Relaxed structures from a DFT study of interstitial Si at the Si core of the Lomer edge dislocation in SiC (F-43m)

They can include metastable forms and reference structures, such as a clean host or a free molecule. Learned potentials proposed many of the starting structures, and made any amorphous part.

The defect in the dipole's cell (C280Si281, charge -1, net moment 1 μB), relaxed in r2SCAN:
561
Lattice="15.3561 -15.482 -1.5404 15.3562 15.482 1.5401 0 0 12.3218" pbc="T T T"
Si 15.28 -13.827 -0.007
C 13.895 -12.653 -0.003
C 16.919 -12.732 -0.009
Si 15.742 -9.395 -0.002
Si 18.823 -9.444 0
Si 12.734 -9.315 -0.002
Si 9.728 -9.203 -0.003
C 14.273 -8.262 -0.001
C 17.311 -8.307 0
C 20.421 -8.34 0.018
C 8.189 -8.189 -0.005
C 11.269 -8.202 -0.003
Si 6.648 -5.155 -0.009
Si 9.726 -5.152 -0.004
Si 12.737 -5.065 0
Si 15.741 -4.992 0.003
Si 18.826 -4.951 0.006
Si 21.968 -4.885 0.008
Si 25.117 -4.883 0.008
C 8.186 -4.168 -0.008
C 5.17 -4.06 -0.014
C 11.197 -4.05 0
C 14.177 -3.912 0.005
C 17.225 -3.865 0.004
C 20.345 -3.796 0.005
C 26.74 -3.794 0.003
C 23.542 -3.696 0.005
Si 6.985 -1.033 -0.03
Si 9.336 -1 0.007
Si 4.035 -0.776 -0.034
Si 12.259 -0.704 0.033
Si 1.066 -0.603 -0.007
Si 15.285 -0.592 0.005
Si 18.373 -0.522 0.003
Si 28.703 -0.523 -0.002
Si 21.555 -0.369 0.002
Si 25.525 -0.369 0.001
C 10.607 0.323 0.069
C 7.663 1.964 0.687
Si 6.003 1.334 1.341
C 15.048 -14.913 1.536
Si 14.066 -11.565 1.537
Si 17.111 -11.638 1.531
C 18.758 -10.571 1.532
C 15.658 -10.49 1.537
C 12.673 -10.371 1.538
Si 8.189 -7.176 1.535
Si 11.272 -7.18 1.537
Si 14.287 -7.192 1.54
Si 17.327 -7.194 1.542
C 6.642 -6.17 1.532
C 9.735 -6.169 1.536
C 12.778 -6.114 1.54
C 15.792 -6.086 1.542
C 18.868 -6.076 1.548
Si 8.185 -3.162 1.53
Si 5.236 -3.018 1.525
Si 11.127 -3.004 1.54
Si 17.11 -2.762 1.545
Si 20.262 -2.669 1.545
Si 26.819 -2.67 1.543
Si 23.539 -2.539 1.545
C 6.76 -2.046 1.52
C 9.599 -2.034 1.536
C 3.874 -1.802 1.532
C 15.487 -1.679 1.546
C 18.575 -1.617 1.544
C 28.508 -1.618 1.54
C 21.779 -1.484 1.543
C 25.306 -1.483 1.542
Si 2.974 1.577 1.522
Si 13.408 1.599 1.547
Si 16.453 1.658 1.542
Si 19.453 1.756 1.54
Si 27.634 1.756 1.538
Si 22.257 2.085 1.539
Si 24.83 2.085 1.538
C 4.665 2.627 1.514
C 14.826 2.759 1.544
C 17.842 2.831 1.54
C 20.71 3.051 1.539
C 26.379 3.051 1.538
C 23.544 3.323 1.538
Si 12.927 6.046 1.549
Si 15.996 6.087 1.541
Si 19 6.166 1.537
Si 22.005 6.279 1.536
C 14.431 7.183 1.542
C 17.463 7.222 1.537
C 20.465 7.28 1.534
Si 18.988 10.408 1.531
Si 12.903 10.531 1.544
Si 15.985 10.483 1.537
C 14.502 11.615 1.539
C 17.544 11.558 1.531
Si 20.432 -7.198 1.554
Si 23.549 -7.203 1.557
C 21.99 -6.039 1.55
Si 14.063 -2.832 1.55
C 12.478 -1.779 1.56
Si 10.334 1.5 1.573
C 8.697 2.606 1.603
C 11.757 2.675 1.556
Si 6.609 5.981 1.577
Si 9.797 5.985 1.577
C 8.199 7.118 1.559
C 11.326 7.151 1.555
Si 7.036 -1.018 3.046
Si 4.15 -0.691 3.05
C 5.87 0.382 3.01
Si 15.303 -13.826 3.075
C 13.91 -12.653 3.077
C 16.959 -12.731 3.073
Si 18.83 -9.451 3.076
Si 15.746 -9.397 3.078
Si 12.736 -9.316 3.078
Si 9.729 -9.204 3.077
C 20.436 -8.364 3.085
C 14.276 -8.263 3.079
C 17.316 -8.311 3.079
C 8.189 -8.19 3.075
C 11.27 -8.203 3.077
Si 6.65 -5.155 3.071
Si 9.726 -5.152 3.075
Si 12.737 -5.066 3.08
Si 15.741 -4.993 3.084
Si 18.825 -4.95 3.086
Si 21.968 -4.885 3.088
Si 25.118 -4.883 3.089
C 8.187 -4.167 3.07
C 5.174 -4.059 3.068
C 11.197 -4.051 3.079
C 14.177 -3.914 3.087
C 17.224 -3.864 3.085
C 20.345 -3.795 3.086
C 26.742 -3.793 3.085
C 23.543 -3.696 3.086
Si 9.346 -1.007 3.068
Si 12.229 -0.681 3.091
Si 1.102 -0.595 3.073
Si 15.274 -0.588 3.085
Si 18.369 -0.521 3.083
Si 28.718 -0.521 3.078
Si 21.555 -0.369 3.082
Si 25.529 -0.368 3.081
C 10.529 0.382 3.093
C 2.768 0.5 3.068
C 13.613 0.509 3.087
C 16.688 0.571 3.083
C 19.773 0.671 3.081
C 27.317 0.672 3.079
C 22.727 1.068 3.08
C 24.361 1.069 3.08
Si 8.296 3.617 3.135
Si 4.897 3.734 3.061
Si 11.529 3.776 3.1
Si 14.639 3.852 3.084
Si 17.672 3.918 3.079
Si 20.615 4.101 3.078
Si 26.475 4.102 3.078
Si 23.545 4.288 3.078
C 6.61 4.762 3.079
C 9.849 4.823 3.123
C 13.011 4.937 3.093
C 16.087 4.998 3.082
C 19.064 5.112 3.078
C 22.017 5.273 3.077
C 25.073 5.273 3.077
Si 11.307 8.291 3.097
Si 14.409 8.29 3.084
Si 17.445 8.287 3.077
Si 20.461 8.3 3.074
C 9.746 9.447 3.091
C 12.868 9.411 3.087
C 15.941 9.396 3.08
C 18.953 9.365 3.073
Si 17.655 12.633 3.078
Si 14.614 12.715 3.08
C 16.235 13.794 3.076
C 15.056 -14.911 4.616
Si 14.068 -11.565 4.618
Si 17.116 -11.637 4.615
C 18.755 -10.568 4.617
C 15.66 -10.491 4.617
C 12.674 -10.372 4.618
Si 8.189 -7.178 4.614
Si 11.272 -7.181 4.617
Si 14.288 -7.193 4.619
Si 17.328 -7.197 4.62
Si 20.435 -7.206 4.624
Si 23.544 -7.21 4.63
C 6.643 -6.172 4.611
C 9.735 -6.17 4.614
C 12.778 -6.115 4.619
C 15.793 -6.088 4.621
C 18.87 -6.08 4.623
C 21.989 -6.042 4.627
Si 8.19 -3.157 4.605
Si 5.251 -3.011 4.601
Si 11.127 -3.005 4.618
Si 14.055 -2.825 4.625
Si 17.107 -2.761 4.624
Si 20.261 -2.669 4.625
Si 26.823 -2.668 4.623
Si 23.54 -2.538 4.625
C 6.769 -2.034 4.594
C 9.607 -2.029 4.61
C 3.917 -1.766 4.597
C 12.462 -1.762 4.628
C 15.48 -1.675 4.625
C 18.572 -1.616 4.624
C 28.518 -1.615 4.62
C 21.778 -1.483 4.623
C 25.31 -1.482 4.622
Si 6.22 1.432 4.573
Si 10.171 1.436 4.634
Si 3.034 1.586 4.607
Si 13.351 1.593 4.627
Si 16.432 1.657 4.623
Si 19.445 1.756 4.621
Si 27.643 1.757 4.619
Si 22.256 2.084 4.62
Si 24.832 2.085 4.619
C 4.767 2.646 4.608
C 11.623 2.659 4.634
C 14.781 2.757 4.625
C 17.825 2.83 4.62
C 20.705 3.049 4.619
C 26.384 3.05 4.618
C 23.544 3.323 4.618
Si 6.629 5.928 4.63
Si 12.919 6.045 4.633
Si 15.992 6.086 4.622
Si 18.999 6.164 4.617
Si 22.005 6.278 4.616
C 8.196 7.103 4.634
C 11.317 7.142 4.64
C 14.427 7.181 4.626
C 17.46 7.219 4.618
C 20.465 7.278 4.614
Si 18.992 10.409 4.613
Si 12.905 10.532 4.626
Si 15.988 10.484 4.621
C 14.506 11.617 4.622
C 17.55 11.56 4.618
C 8.207 2.414 4.651
Si 9.784 5.96 4.65
Si 6.652 -5.155 6.148
C 8.188 -4.167 6.145
C 5.176 -4.059 6.14
Si 7.036 -1.036 6.14
Si 4.16 -0.691 6.136
C 5.883 0.372 6.123
Si 17.678 12.651 6.148
Si 15.297 -13.827 6.157
C 13.906 -12.653 6.158
C 16.952 -12.731 6.156
Si 15.743 -9.396 6.158
Si 18.821 -9.446 6.158
Si 12.734 -9.316 6.158
Si 9.728 -9.204 6.157
C 20.424 -8.352 6.164
C 14.273 -8.262 6.159
C 17.311 -8.308 6.16
C 8.188 -8.19 6.155
C 11.268 -8.203 6.157
Si 9.727 -5.153 6.153
Si 12.737 -5.066 6.159
Si 15.741 -4.993 6.16
Si 18.826 -4.953 6.163
Si 21.967 -4.886 6.166
Si 25.116 -4.883 6.166
C 11.198 -4.051 6.157
C 14.177 -3.914 6.16
C 17.224 -3.866 6.163
C 20.344 -3.796 6.164
C 26.742 -3.793 6.163
C 23.542 -3.696 6.165
Si 9.341 -1.029 6.158
Si 12.217 -0.682 6.168
Si 1.11 -0.593 6.154
Si 15.267 -0.588 6.165
Si 18.365 -0.521 6.163
Si 28.721 -0.52 6.159
Si 21.554 -0.369 6.163
Si 25.53 -0.368 6.161
C 10.495 0.377 6.175
C 2.784 0.505 6.15
C 13.595 0.511 6.168
C 16.678 0.573 6.163
C 19.769 0.672 6.162
C 27.32 0.673 6.159
C 22.726 1.068 6.16
C 24.361 1.069 6.16
Si 8.193 3.575 6.199
Si 4.9 3.753 6.154
Si 11.482 3.761 6.176
Si 14.618 3.849 6.165
Si 17.663 3.917 6.16
Si 20.611 4.1 6.159
Si 26.476 4.102 6.158
Si 23.544 4.288 6.158
C 6.594 4.772 6.18
C 9.789 4.78 6.186
C 12.981 4.922 6.17
C 16.074 4.993 6.161
C 19.058 5.11 6.158
C 22.015 5.272 6.157
C 25.073 5.272 6.158
Si 11.301 8.286 6.173
Si 14.405 8.288 6.164
Si 17.444 8.285 6.157
Si 20.461 8.298 6.154
C 9.742 9.443 6.169
C 12.865 9.409 6.167
C 15.939 9.393 6.159
C 18.954 9.362 6.152
Si 14.625 12.719 6.159
C 16.254 13.804 6.155
C 15.036 -14.915 7.696
Si 14.061 -11.564 7.699
Si 17.101 -11.636 7.697
C 18.742 -10.563 7.699
C 15.651 -10.488 7.698
C 12.67 -10.371 7.698
Si 8.189 -7.177 7.694
Si 11.271 -7.18 7.697
Si 14.286 -7.192 7.699
Si 17.325 -7.194 7.7
Si 20.431 -7.2 7.706
Si 23.543 -7.202 7.708
C 6.643 -6.17 7.69
C 9.734 -6.168 7.695
C 12.777 -6.113 7.7
C 15.791 -6.085 7.701
C 18.868 -6.078 7.704
C 21.988 -6.039 7.707
Si 8.188 -3.17 7.689
Si 5.242 -3.023 7.681
Si 11.129 -3.011 7.7
Si 14.06 -2.832 7.699
Si 17.109 -2.763 7.703
Si 20.261 -2.669 7.704
Si 26.821 -2.669 7.702
Si 23.539 -2.539 7.705
C 6.766 -2.053 7.678
C 9.603 -2.042 7.699
C 3.893 -1.794 7.661
C 12.472 -1.777 7.697
C 15.483 -1.678 7.703
C 18.572 -1.617 7.703
C 28.514 -1.616 7.699
C 21.777 -1.483 7.703
C 25.308 -1.482 7.702
Si 6.177 1.405 7.687
Si 10.188 1.418 7.731
Si 3.019 1.581 7.695
Si 13.353 1.588 7.711
Si 16.431 1.657 7.704
Si 19.443 1.756 7.702
Si 27.64 1.757 7.7
Si 22.254 2.085 7.7
Si 24.83 2.085 7.7
C 4.754 2.647 7.696
C 11.618 2.653 7.718
C 14.778 2.756 7.706
C 17.824 2.83 7.701
C 20.703 3.05 7.7
C 26.382 3.05 7.699
C 23.543 3.323 7.699
Si 9.76 5.947 7.715
Si 6.608 5.954 7.708
Si 12.907 6.037 7.709
Si 15.987 6.084 7.7
Si 18.996 6.164 7.697
Si 22.004 6.277 7.697
C 8.186 7.106 7.714
C 11.303 7.131 7.711
C 14.418 7.175 7.703
C 17.457 7.217 7.696
C 20.463 7.277 7.694
Si 18.994 10.409 7.688
Si 12.906 10.534 7.702
Si 15.99 10.485 7.693
C 14.509 11.618 7.698
C 17.554 11.562 7.684
C 8.19 2.399 7.773
Si 15.273 -13.83 9.238
C 13.891 -12.652 9.238
C 16.913 -12.731 9.235
Si 15.74 -9.394 9.238
Si 18.819 -9.442 9.24
Si 12.733 -9.315 9.239
Si 9.727 -9.202 9.238
C 14.272 -8.261 9.239
C 17.308 -8.305 9.24
C 8.188 -8.188 9.236
C 11.267 -8.201 9.238
Si 6.65 -5.156 9.231
Si 9.727 -5.153 9.237
Si 12.737 -5.065 9.242
Si 15.74 -4.992 9.242
Si 18.826 -4.952 9.245
Si 21.967 -4.885 9.247
Si 25.116 -4.883 9.246
C 8.189 -4.169 9.233
C 5.17 -4.065 9.221
C 11.198 -4.05 9.243
C 14.176 -3.911 9.243
C 17.224 -3.865 9.243
C 20.344 -3.796 9.245
C 26.739 -3.794 9.243
C 23.541 -3.697 9.245
Si 7.01 -1.043 9.22
Si 9.345 -1.025 9.242
Si 4.095 -0.739 9.195
Si 12.252 -0.709 9.235
Si 1.085 -0.601 9.235
Si 15.278 -0.592 9.245
Si 18.37 -0.522 9.244
Si 28.711 -0.523 9.239
Si 21.554 -0.369 9.243
Si 25.526 -0.369 9.242
C 5.753 0.278 9.157
C 10.582 0.314 9.229
C 2.744 0.488 9.229
C 13.618 0.5 9.247
C 16.689 0.57 9.243
C 19.772 0.671 9.242
C 27.311 0.671 9.24
C 22.725 1.068 9.241
C 24.359 1.069 9.24
Si 4.871 3.749 9.241
Si 14.623 3.848 9.247
Si 17.666 3.917 9.241
Si 20.612 4.101 9.239
Si 26.473 4.102 9.239
Si 23.542 4.288 9.239
C 16.076 4.995 9.241
C 19.059 5.111 9.238
C 22.015 5.273 9.238
C 25.071 5.273 9.238
Si 11.302 8.289 9.244
Si 14.405 8.288 9.239
Si 17.444 8.285 9.234
Si 20.461 8.299 9.233
C 9.743 9.446 9.246
C 12.865 9.41 9.24
C 15.938 9.393 9.232
C 18.953 9.363 9.228
Si 17.664 12.637 9.22
Si 14.619 12.717 9.237
C 16.246 13.799 9.232
C 20.423 -8.347 9.25
Si 8.153 3.673 9.268
Si 11.489 3.752 9.261
C 6.559 4.808 9.262
C 9.79 4.795 9.269
C 12.98 4.922 9.251
C 3.858 -1.82 10.739
Si 5.887 1.236 10.732
C 15.018 -14.918 10.777
Si 14.059 -11.564 10.779
Si 17.097 -11.637 10.776
C 18.745 -10.56 10.775
C 15.65 -10.486 10.778
C 12.669 -10.37 10.779
Si 8.188 -7.176 10.776
Si 11.272 -7.18 10.779
Si 14.286 -7.192 10.781
Si 17.325 -7.193 10.782
Si 20.432 -7.197 10.792
Si 23.547 -7.2 10.794
C 6.641 -6.17 10.773
C 9.735 -6.169 10.777
C 12.777 -6.113 10.781
C 15.791 -6.085 10.783
C 18.867 -6.076 10.786
C 21.989 -6.038 10.79
Si 8.185 -3.164 10.773
Si 5.229 -3.027 10.76
Si 11.126 -3.002 10.784
Si 14.06 -2.829 10.786
Si 17.111 -2.764 10.785
Si 20.262 -2.67 10.785
Si 26.817 -2.671 10.783
Si 23.538 -2.539 10.785
C 6.755 -2.058 10.756
C 9.599 -2.028 10.787
C 12.472 -1.77 10.792
C 15.487 -1.68 10.785
C 18.575 -1.618 10.784
C 28.505 -1.619 10.78
C 21.778 -1.484 10.784
C 25.304 -1.483 10.783
Si 10.386 1.294 10.815
Si 2.953 1.569 10.776
Si 13.396 1.582 10.792
Si 16.447 1.655 10.785
Si 19.449 1.755 10.782
Si 27.631 1.756 10.78
Si 22.254 2.085 10.781
Si 24.828 2.085 10.78
C 4.661 2.632 10.771
C 11.688 2.642 10.799
C 14.806 2.756 10.786
C 17.834 2.831 10.781
C 20.706 3.051 10.78
C 26.377 3.051 10.779
C 23.542 3.323 10.78
Si 6.614 5.975 10.802
Si 9.783 5.988 10.784
Si 12.918 6.047 10.784
Si 15.992 6.087 10.78
Si 18.999 6.166 10.777
Si 22.004 6.279 10.777
C 8.193 7.12 10.792
C 11.32 7.151 10.782
C 14.427 7.182 10.78
C 17.46 7.221 10.776
C 20.464 7.28 10.775
Si 18.987 10.405 10.767
Si 12.903 10.531 10.781
Si 15.983 10.48 10.771
C 14.502 11.614 10.777
C 17.542 11.552 10.76
Si 8.095 1.944 11.1
C 5.621 0.192 12.248
C 2.703 0.475 12.31
C 13.633 0.499 12.332
C 16.697 0.569 12.324
C 19.777 0.67 12.322
C 27.304 0.67 12.321
C 22.725 1.069 12.321
C 24.358 1.069 12.321
Si 4.87 3.742 12.321
Si 11.54 3.764 12.335
Si 14.644 3.851 12.326
Si 17.674 3.918 12.322
Si 20.615 4.101 12.32
Si 26.472 4.103 12.319
Si 23.543 4.289 12.319
C 9.86 4.869 12.32
C 13.01 4.937 12.325
C 16.089 4.999 12.321
C 19.065 5.113 12.319
C 22.017 5.274 12.318
C 25.071 5.274 12.318
Si 11.305 8.291 12.328
Si 14.408 8.29 12.321
Si 17.444 8.287 12.316
Si 20.46 8.3 12.315
C 9.745 9.447 12.329
C 12.867 9.411 12.324
C 15.939 9.395 12.316
C 18.952 9.365 12.312
Si 17.644 12.623 12.299
Si 14.609 12.712 12.318
C 16.228 13.79 12.313
C 6.573 4.847 12.371
Si 8.239 3.858 12.566
